With DFT-PBEsol, we obtain for Cl on Si's site in HfSi2 (Cmcm) (the 4c Si site whose nearest neighbor is Si at 2.39 Å) (remark: not checked against measurements) a ΔEf relative to the most stable Cl site (Hf-rich limit set by E_f = 0 for a native defect) of 0.00 eV, a ΔEf relative to the most stable Cl site (Si-rich limit set by E_f = 0 for a native defect) of 0.00 eV and a defect formation energy relative to the lowest-energy Cl site, with chemical potentials halfway between their extremes of 0.00 eV.
Calculations on aqueous-phase rupture of the Ge–N linkage in Ge(OH)₃-NH₂, a molecular model of surface-oxidised germanium nitride, by HF together with H₃O⁺ (3 more waters included explicitly, 1 mol dm⁻³ etchant with its components already associated, proceeds associatively) with ωB97M-V/SMD//B3LYP-D4 (remark: this method missed its lab check) yield a G(reactant complex) − G(separated reactants) at 25 °C of -13.2 kJ mol⁻¹, a ΔGIM relative to the sum of the isolated reactants (adduct intermediate, T = 25 °C) of -58.7 kJ mol⁻¹, a ΔG_TS2 relative to the free reactants (Ge-N breaking, T = 25 °C) of -5.1 kJ mol⁻¹ and a ΔG(separated reactants → product complex) at 25 °C of -71.1 kJ mol⁻¹.
Calculations on Al at the In position (AlIn) in cubic In₂O₃ (1 × 10²⁰ cm⁻³ defects in the +2 charge state on S₆ indium sites, excluding phonon scattering by free carriers) with PBEsol (partly with r2SCAN force constants) + T-matrix and Boltzmann transport (remark: the same calculation in r2SCAN missed its lab check on dopants that give free carriers; the defect's scattering is probably a little low; rough, as an atom is too loosely held to be harmonic) yield an average defect scattering rate of 0.5 THz phonons from the force-constant difference alone of 0.19 ns⁻¹, an average defect scattering rate of 1 THz phonons from the force-constant difference alone of 4.1 ns⁻¹, an average defect scattering rate of 1.5 THz phonons from the force-constant difference alone of 38 ns⁻¹, an average defect scattering rate of 2 THz phonons from the force-constant difference alone of 83 ns⁻¹, an average defect scattering rate of 3 THz phonons from the force-constant difference alone of 110 ns⁻¹ and an average defect scattering rate of 4 THz phonons from the force-constant difference alone of 110 ns⁻¹.
With DFT (r2SCAN), we obtain for the Σ11 (113)[1-10] symmetric tilt grain boundary in rock-salt MgO (remark: from thin grains and few k-points, so it can be tenths of an eV off; the two grains' band edges are offset, which narrows the gap) an EHO − E_VBM(bulk) of -0.05 eV and a lowest empty level relative to the bulk CBM of -0.75 eV.
With HSE06 on r2SCAN geometries, we obtain for an O atom (bonded to 1 In and 4 Zn; 3.81 Å from the defect) at an O vacancy holding two H (charge +2; as one H on metal and a hydroxyl; the missing O was bonded to 3 In; nearest metals In at 2.1 Å, In at 2.2 Å, In at 2.9 Å, Zn at 3.5 Å and In at 3.6 Å) in amorphous In-Zn oxide (In:Zn = 1:5) (remark: such values missed their lab check; a learned potential made the glass) a ¹⁷O quadrupole coupling constant (C_Q) of -2.31 MHz.
Calculations on a Si vacancy near the interface of SiO2 on the polar faces of 4H-SiC (3.8 Å into the 4H-SiC from interface 2, the C face, (000-1), of 4H-SiC against SiO2, at a site bonded to 4 C) with hybrid DFT (HSE06) (remark: one site in one model; a metastable level; the defect moves or rebonds away from this site; this method missed its lab check) yield a (+1/-1) charge transition level above the VBM of 4H-SiC of 2.06 eV.
Calculations on low-density amorphous InGaZnO₄ (4.75 g/cm³) with one O atom replaced by N (oxygen site, original nearest neighbors: Ga 1.82 Å, In 2.15 Å, In 2.16 Å) with hybrid DFT (HSE06) (remark: a learned potential made the glass; not checked against measurements, and a related check on crystals missed; one site in one model) yield a trap level Et − Ev (+/-) of 1.37 eV.
With B2GP-PLYP-D3(BJ)//ωB97X-D3(BJ), we obtain for gaseous NiCp(OH) (name: (cyclopentadienyl)(hydroxo)nickel) (remark: not checked against measurements) a first vertical ionization energy of 8.64 eV and an ionization energy (adiabatic) of 8.40 eV.
Calculations on the gas-phase reaction Sn(OMe)4 → Sn(OMe)3 + OMe with a collision-limit estimate on ωB97M-V//PBE0-D3(BJ) (remark: not checked against measurements) yield a log10 k∞ (s⁻¹), upper bound, 200 °C of -13.7, a log10 k∞ (s⁻¹), upper bound, 300 °C of -7.9 and a log10 k∞ (s⁻¹), upper bound, 400 °C of -3.9.
Calculations on Sc-substituted rutile TiO₂ (8-f.u. supercell, 2 Sc_Ti, 1 oxygen vacancy) (lowest-energy configuration found, (101) film coherently strained to MoO₂, space group P1) with r2SCAN+rVV10 (remark: not checked against measurements) yield an average Ti–ligand bond length of 1.921 angstrom, a minimum Ti bond distance d_min of 1.752 angstrom, an effective co-ordination number of titanium of 5.1, a maximum displacement d_max of Ti from its ideal site of 0.44 angstrom, an average Sc–ligand bond length of 2.117 angstrom and a minimum Sc bond distance d_min of 2.065 angstrom.
With a mean-field microkinetic model on optB88-vdW//rev-vdW-DF2 (worse than guessing on published processes), we obtain for Rh-on-Rh(111) thermal ALD with bis(ethylene)(cyclopentadienyl)rhodium dosed before H₂ in each cycle (doses: 10 Pa for 2 s then 100 Pa for 10 s, with 5 s purges) (remark: this model missed its lab check; the model has no sink for the precursor's carbon, so any that stays limits growth; no growth of Rh, with solid C favoured; that may be false, as this functional puts deposition too far uphill) a net growth per cycle (GPC) of Rh at 100 °C of 0.077 atoms/nm².
Calculations on an adatom of platinum on the I4/mmm Pt₂Si(001) surface with silicon as the topmost layer (non-reconstructed surface, lowest-γ termination) with DFT-PBEsol (remark: not checked against measurements; this ideal face wouldn't be stable in equilibrium) yield an effective formation energy at 300 °C relative to the stoichiometric bulk crystal of 0.56 eV.
Calculations on boron-doped zinc blende Ga₀.₇₅Sc₀.₂₅N, 12.5 at.% on the cation sublattice (fully relaxed, single Ga₃₀Sc₁₂B₆N₄₈ SQS) with DFT (r2SCAN) (remark: not checked against measurements) yield a relative energy with respect to the wurtzite phase of 41.8 meV per formula unit.
Calculations on gaseous Cu(O2CH) (name: (formato)copper) with ωB97M-V//ωB97X-D3(BJ) yield a weight of Cu-centered 4s orbitals in the rearranged anion's excess-electron orbital of 74 %, a weight of O-centered 2p orbitals in the rearranged anion's excess-electron orbital of 6 %, an excess-electron orbital weight outside the occupied shells of the isolated atoms (rearranged anion) of 14 % and an RMS radius of the excess-electron orbital in the rearranged anion of 2.1 angstrom.
Calculations on gaseous WCp(NO)⁺ (doublet, cation of: (cyclopentadienyl)(nitrosyl)tungsten) with ωB97X-D3(BJ) yield a charge on the W atom from Hirshfeld population analysis (HPA) of 0.66 e, a charge on the Cp moiety from Hirshfeld population analysis of 0.40 e, a Hirshfeld charge on the nitrosyl ligand of -0.07 e, a Hirshfeld spin density on W of 1.51, a Cp spin population (Hirshfeld) of 0.18 and a Hirshfeld spin population on the nitrosyl ligand of -0.69.
With PBE0-D3(BJ)/SMD//B3LYP-D4, we obtain for the Si–O bond-breaking reaction of SiF₃-OSi(OH)₃ (SiO₂ cluster model) in water with NH₂OH as the O-nucleophile (microsolvated by 3 extra waters, 1 mol/L etchant, associative route, not the most favorable path found) (remark: this method missed its lab check) a ΔG‡ at 25 °C (maximum rise in G from the reactants or any prior minimum) of 58.9 kJ mol⁻¹.
With r2SCAN ΔSCF on r2SCAN+rVV10 geometries, we obtain for a C atom (bonded to 3 H and Si; one of 3 alike) of intact adsorbed trimethyl(pyrrolidino)silane on Ru(0001), with a quarter layer of O in hcp hollows (2×2) (coverage 0.99 per nm²) (remark: not checked against measurements; the hole is probably overscreened in this small cell; a charge-transfer final state, so the main line may lie higher) a core-level C 1s binding-energy shift (relative to C bonded to 3 H and Si in gaseous SiMe3(NC4H8), after adding the adsorbate-free surface's work function) of 0.39 eV and a final-state (screening) part of the C 1s shift (relative to C bonded to 3 H and Si in gaseous SiMe3(NC4H8), after adding the adsorbate-free surface's work function) of -0.99 eV.
Calculations on an O atom (bonded to 2 Si at 1.64 to 1.65 Å and 1 Hf at 2.48 Å; 1.7 Å from the defect's centre; 0.7 Å into the amorphous SiO2 from the interface) at an O vacancy (charge +2; 0.2 Å into the monoclinic HfO2 from the interface) in a stack of monoclinic HfO₂(001)/amorphous SiO₂ stack with HSE06 ΔSCF (remark: atoms' shifts narrowly missed their lab check; one small model of the interface; includes a wider rearrangement of the stack; atoms move off their sites; the defect has rebonded away from its first site; not converged with the cell's size; includes this model's interface dipole) yield a shift in the oxygen 1s binding energy from its average in the interior of the monoclinic HfO₂ in the structure without the defect of 2.31 eV.
With scalar-relativistic MP2, we obtain for an isolated neutral Ga–Pt atom pair (lowest-energy electronic solution found, classical scattering integral over the repulsive part of the pair potential, energy as ECM) (remark: not checked against measurements) a σm at 100 eV of 4.58 Å².
Calculations on gaseous GaMe2(OtBu) (name: (tert-butoxo)dimethylgallium) with ωB97M-V without VV10//ωB97X-D3(BJ) yield a permanent dipole moment of 1.38 D.
With RPBE//rev-vdW-DF2, we obtain for the reaction Al(N(CH3)2)2Cl* → Al(N(CH3)2)Cl* + N(CH3)2* on Al-terminated θ-CuAl2(001) an activation energy from the adsorbed reactant of 0.47 eV and a TS energy vs. gas-phase reactant of -0.86 eV.
With ωB97M-V//r2SCAN+rVV10, we obtain for the reaction Zn* + TMEDA(g) → Zn(TMEDA)* (TMEDA = tetramethylethylenediamine) at a top Zn atom (originally bonded to 5 F) on (110)-oriented ZnF₂ surface (in-plane supercell area: 1.65 nm2) (remark: not checked against measurements) a ΔE_rxn for the ligand-uptake step of -2.68 eV.
With PBE0-D3(BJ)//ωB97X-D3(BJ), we obtain for the gas-phase dissociation NiCp(allyl) → Ni(allyl) + Cp (remark: not checked against measurements) a BDE(0 K) of 3.74 eV.
Calculations on Si at the Hf position (SiHf) in HfO₂ (Pca2₁) (charge -1, spin 1/2, about C1 symmetry, nucleus: O with 1 Si at 1.71 Å and 2 Hf at 2.11 to 2.23 Å, 1.71 Å from the atom with the most spin) with DD-PBE0 on HSE06 geometries (remark: the electron may be partly the host's own) yield a ¹⁷O Fermi contact term of -52.6 MHz, an anisotropic ¹⁷O hyperfine coupling constant b (A∥ = a + 2b) of -7.69 MHz, a ¹⁷O quadrupole coupling constant of 3.28 MHz and a net spin within the atom's Voronoi cell of 0.049 electrons.